CaPt2B [P6222, no. 180]; DFT (r2SCAN); calculated bandgap energy 0.00 eV
BaCo(AsO4)2 [R-3]; r2SCAN+U; max. atomic-sphere spin moment m_s 0.96 μB
CaMgNiF6 [P-31c, no. 163]; r2SCAN+U; electron DOS effective mass 31 m_0; N_C (300 K) 4.4e+21 cm⁻³; splitting between the lowest CB and the next like-spin CB 0.00 eV; separation between the spin-up and spin-down conduction band minima 0.81 eV; hole effective mass m_h* 43 m_0; m_h* (DOS) 29 m_0
CuZrF6 [P-1]; DFT (r2SCAN); absolute value of the nuclear quadrupole coupling constant of zirconium 35.0 MHz; maximum zirconium nuclear quadrupole resonance (NQR) frequency 10.5 MHz
MgPt2Zn2Ga2 [R-3m, no. 166]; DFT (r2SCAN); cell volume per atom 15.9 A^3/atom
CaZrO3 (calcium zirconate) [I4/mcm, no. 140]; DFT (r2SCAN); band gap pressure coefficient 5.7 meV/GPa; calculated dE_g/d ln V -0.90 eV; calculated a_V (lowest direct gap) -1.06 eV; inverse volume compressibility 159 GPa [observed: CaZrO3 (Pnma): bulk modulus 154 GPa]
LaCu2PuO2S2 [P4mm, no. 99]; DFT (r2SCAN); average net Bader charge per La atom 2.03 e; average net Bader charge per Cu atom 0.43 e; average net Bader charge per Pu atom 2.01 e; average net Bader charge per O atom -1.32 e; average net Bader charge per S atom -1.13 e
NbMn4Ir [F-43m, no. 216]; DFT (r2SCAN); D(E_F) 0.57 per eV per atom
CaY3Au2 [Pmc21, no. 26]; DFT (r2SCAN) (remark: metallic, and in good metals electrons carry most of the heat); B/G 2.76; longitudinal speed of sound 3.53 km/s; S-wave velocity V_S 1.74 km/s; average sound velocity 1.96 km/s; Debye temp. 194 K; minimum lattice thermal conductivity 0.43 W/(m·K)
Cr2FeIr [Immm, no. 71]; DFT (r2SCAN); plasma frequency ω_p 3.87 eV; RMS Fermi velocity 3.13 ×10⁵ m/s; bulk resistivity × electron mean free path 11.7 ×10⁻¹⁶ Ω m²; ħω_p,min 2.61 eV; maximum plasma frequency 4.78 eV; resistivity–mean free path product along the best axis 7.43 ×10⁻¹⁶ Ω m²
NaCaF3 [Pnma, no. 62]; DFT (r2SCAN); V_zz(Na) -1.09 ×10²¹ V/m²; asymmetry parameter of the electric field gradient at Na 0.09; absolute value of the nuclear quadrupole coupling constant of sodium 2.73 MHz; maximum sodium nuclear quadrupole resonance (NQR) frequency 1.37 MHz; V_zz(Ca) 1.71 ×10²¹ V/m²; asymmetry parameter of the electric field gradient at Ca 0.20
Ta3Nb2Ru [Imma, no. 74]; DFT (r2SCAN); D(E_F) 0.77 per eV per atom
tetragonal WO3 [P4/ncc]; r2SCAN + SOC; energy separation of the spin-split valence bands 0.00 meV; valence-band spin-splitting coefficient α 0.00 eV Å; spin-orbit-induced spin splitting in the conduction band 0.00 meV; CB spin-splitting coefficient α 0.00 eV Å
YSbO2S [P21/m, no. 11]; r2SCAN + SOC; energy separation of the spin-split valence bands 0.00 meV; valence-band spin-splitting coefficient α 0.00 eV Å; spin-orbit-induced spin splitting in the conduction band 0.00 meV; CB spin-splitting coefficient α 0.00 eV Å
Th3PN3 [R-3]; DFT (r2SCAN); electron effective mass m* 0.50 m_0
FrAlO2 [Fd-3m, no. 227]; DFT (r2SCAN); ΔE(VB1–VB2) 0.00 eV
CoGeF6 [R-3, no. 148]; r2SCAN+U; average atomic basin volume of cobalt from Bader analysis 9.2 Å^3; average atomic basin volume of germanium from Bader analysis 5.4 Å^3; average atomic basin volume of fluorine from Bader analysis 13.4 Å^3
Na2ThNpN4 [P2/m, no. 10]; DFT (r2SCAN); magnetic moment per atom 0.00 μB/atom
Fe4Rh3Ir [Pmmm, no. 47], 193Ir Mössbauer resonance; DFT (r2SCAN); isomer shift at Ir nuclei with respect to a metallic Ir absorber 0.09 mm/s
C4H10Al3FNO13P3 [P-1]; hybrid DFT (HSE06); calculated bandgap energy 6.77 eV
ScCo4Sn [F-43m, no. 216]; DFT (r2SCAN); plasma frequency ω_p 2.57 eV; RMS Fermi velocity 1.93 ×10⁵ m/s; bulk resistivity × electron mean free path 14.9 ×10⁻¹⁶ Ω m²; spin polarization of the current -97 %
Ca2VO3 [P-3m1, no. 164]; r2SCAN+U; ab-plane effective electron mass 1.0 m_0; effective electron mass in the c direction 7.0 m_0
CuIrSiS4 [Imma, no. 74]; DFT (r2SCAN); electron DOS effective mass 0.48 m_0; N_C (300 K) 8.3e+18 cm⁻³; gap to the next-higher conduction band 0.25 eV; hole effective mass m_h* 1.2 m_0; m_h* (DOS) 4.2 m_0; effective density of states at the valence band edge at 300 K 2.2e+20 cm⁻³
Ba2Ag6In [P-3m1]; DFT (r2SCAN); indium 5p occupation number per atom 2.9; occupied In 5p band center relative to the Fermi level -1.84 eV